First-principles data

Compound, Symmetry, Case, Theory, Density of states N(E) averaged over approximately EF ± 0.4 eV [states/eV per atom], E(ε) − E(0) [meV/atom], "Average in-plane normal stress (+ tensile, − compressive) [GPa]"
HfNb₃O₈, "Immm, #71", "ε_biax = -2.4% in the (001) plane, all other strains zero", DFT (PBEsol), 0.472, 28.39, -16.76